Calculated properties

Q: What does r2SCAN on r2SCAN+rVV10 geometries give for intact adsorbed SiMe3(NHSiMe3) on clean m-HfO₂(001) (surface coverage 0.95 nm⁻²) (remark: the surface is metastable, as it has a lower form; at best metastable, as a reacted form is lower; a bond of the surface opens)?
A: The adsorbate-induced vacuum level shift relative to the adsorbate-free surface is -0.71 eV.